Computed values

r2SCAN gives NbMoSi4 (P2) a states at the Fermi level of 0.28 per eV per atom. r2SCAN gives Sr5Nb5O17 (Pnnm) a states at the Fermi level of 0.14 per eV per atom. r²SCAN+rVV10 predicts that CsYAuTe3 (Cmcm) has a states at the Fermi level of 0.43 per eV per atom. r2SCAN gives NiCu2Au (P4/mmm) a states at the Fermi level of 0.36 per eV per atom. r2SCAN predicts that Pd6Au2Si (Amm2) has a states at the Fermi level of 0.37 per eV per atom. r2SCAN predicts that MgHf4Se8 (C2/m) has a states at the Fermi level of 0.33 per eV per atom. r2SCAN gives Ag8In2Al (C2/m) a states at the Fermi level of 0.25 per eV per atom. r²SCAN+rVV10 predicts that Y8GaTe4S3 (R-3m) has a states at the Fermi level of 0.26 per eV per atom. r2SCAN predicts that Mg5Au2Bi2 (Cmce) has a states at the Fermi level of 0.32 per eV per atom. r2SCAN predicts that HoAu4 (I4/m) has a states at the Fermi level of 0.29 per eV per atom. r2SCAN predicts that La2AsO2 (I4/mmm) has a states at the Fermi level of 0.21 per eV per atom. r2SCAN gives Ta14NbRu (Cmmm) a states at the Fermi level of 1.04 per eV per atom.